DFT results

CrNbO4 (I4_1md), temperature: 600 / Boltzmann equation in r2SCAN+U (remark: without scattering by spins) / mean lattice thermal conductivity in r2SCAN+U at 600 K: 4.90 W/(m K) / lattice thermal conductivity in its worst direction at 600 K by the Boltzmann equation in r2SCAN+U: 4.63 W/(m K) / ratio of the best direction's lattice thermal conductivity to the worst's at 600 K by the Boltzmann equation in r2SCAN+U: 1.16